GGA-PBEsol predicts that stannite-type copper cobalt germanium sulfide (remark: not the ground state) has a density of states within about 0.2 eV of the Fermi level of 0.500 states/eV per atom, a spin polarisation near the Fermi level of -47.71 % and a largest spin moment on one atom of 1.854 μB.